{"formula": "Ruddlesden-Popper-type Sr3Ti2O7 in which Sr is partly replaced by La and Na (1 and 1, respectively, per 2 formula units)", "case": "lowest arrangement found, stress-free, space group P1, the ideal Ruddlesden-Popper cell's axes a ≤ b", "xc": "DFT (LDA)", "remark": "the same calculation in PBEsol on the r2SCAN+rVV10 structure missed its lab check", "optical dielectric constant along the a axis": 5.50, "clamped-ion permittivity along the b axis": 5.49, "ε∞ (E ∥ c)": 5.05}
{"formula": "bare Mo(110)", "case": "tricarbonyl(cycloheptatriene)molybdenum adsorbed on a full inhibitor layer of (dimethylamino)trimethylsilane (bound by SiMe3(NMe2) → SiC5H14N* + ½ H2; 2.0 per nm²), less one molecule per cell,, 1.54 nm² cell, gas at 10 Pa", "xc": "transition-state theory on r²SCAN+rVV10", "remark": "not checked against measurements; the adsorbed molecule has taken so much charge that it has all but reacted; with estimated vibrations", "common logarithm of the fraction of sites occupied by the intact molecule at equilibrium at 250 °C, disregarding reactions": 0.0}